First-principles data

Within LAK on r2SCAN geometries, an O atom (bonded to 1 In, 1 Ga and 1 Zn at 1.87 to 2.06 Å) in amorphous InGaZnO4 cooled from the melt at 3 K/ps (defect-free, melt-quenched sample 3) (remark: such values missed their lab check; a learned potential made the glass) is found to have a nuclear quadrupole coupling constant C_Q of ¹⁷O of 4.02 MHz.
The reaction O-Si(OEt)3* + H → O-Si(OEt)2(OCHMe)* + H2 (hydrogen abstraction by a radical; following O-H* + Si(OEt)4 → O-Si(OEt)3* + EtOH; the grafted Si is bonded to one O of the surface) on hydroxylated α-cristobalite SiO2(101) (single silanols, 4.9 OH/nm²) (1.63 nm² supercell) was studied in RPBE//r2SCAN+rVV10 (remark: not checked against measurements), where its E(separated products) − E(separated reactants) equals -0.39 eV, its reaction energy ΔE from non-interacting reactants to adsorbed products, desorption not included equals -0.38 eV and its desorption energy E_des of the gaseous product equals 0.00 eV.
The reaction Hf(NMe2)4 → HfC8H24N4(H)* (in which the surface's O-H bond parts, with what it took from the surface in brackets; Hf(NMe2)4 = tetrakis(dimethylamido)hafnium) at a full inhibitor layer of methanethiol (bound by MeSH + OH* → CH3S* + H2O; 3.3 per nm²) on amorphous HfO2 with 6.7 OH per nm² (1.19 nm² cell, gas at 10 Pa) was studied in transition-state theory on ωB97M-V//r2SCAN+rVV10 (remark: not checked against measurements; from a constrained structure, not a true saddle; one patch of a glass that a learned potential made; the product can fall back, so it assumes a further step that takes 1 s; with estimated vibrations), where its log10(net TOF / s⁻¹) at 150 °C, without competing reactions equals -0.4, its log10(net TOF / s⁻¹) at 250 °C, without competing reactions equals -4.3 and its log10(net TOF / s⁻¹) at 350 °C, without competing reactions equals -6.9.
the reaction CH3CCHC* → CH2CCHC* + H* on Ru(10-15) was studied in optB88-vdW//rev-vdW-DF2 (remark: not checked against measurements), where its ΔE_rxn (species adsorbed separately) equals -0.08 eV.
Within HSE06-D3//r2SCAN+rVV10, BH3 adsorbed on Cl-terminated Si(100)-(2×1) with one Cl per dimer atom (0.85 intact molecules per nm²) (remark: not checked against measurements; counts from the monomer, though the vapour can be largely dimers; at best metastable, as a reacted form is lower in r2SCAN+rVV10) is found to have an adsorption energy E_ads (negative = exothermic) of -0.35 eV.
Reacted EtI (split into C2H5 (on Mo) and I (on Mo)) on Mo(110) (clean surface) (adsorbate coverage of 0.89 per nm²) was studied in r2SCAN on r2SCAN+rVV10 geometries (remark: other products may be lower), where its work function after adsorption equals 3.92 eV.
The reaction Ru(tmm)(CO)3 → Ru(tmm)(CO)2* + CO* (Ru(tmm)(CO)3 = tricarbonyl(trimethylenemethane)ruthenium) at a full inhibitor layer of methanethiol (bound by MeSH → CH3S* + ½ H2; 6.1 per nm²), less one molecule per cell, on bare Cu(111) slab (in-plane cell area 1.48 nm², pressure of the gas 10 Pa) was studied in transition-state theory on rev-vdW-DF2//r2SCAN+rVV10 (remark: not checked against measurements; a spectator ligand has slipped on or left its metal; an unconfirmed saddle; the inhibitors move aside, over an unknown barrier; the top may be a constrained point on the way into the layer; with estimated vibrations), where its log10 of the forward rate constant from the adsorbed state (s⁻¹) at 250 °C equals -5.2.
Within HSE06+D3(BJ)//r2SCAN+rVV10, Ru_4 on clean β-Si3N4(0001) (lowest-energy geometry found, no chemical reaction with the support) (remark: the same calculation in r2SCAN+rVV10 missed its lab check; the surface is metastable, as it has a lower form) is found to have a cluster binding energy per atom vs. separated adatoms on the surface (positive = bound) of -0.08 eV, a cluster binding energy per atom with respect to atoms in vacuum (> 0 if bound) of 5.02 eV and a fragmentation energy, N → 2 + 2 atoms, both fragments adsorbed of 0.23 eV.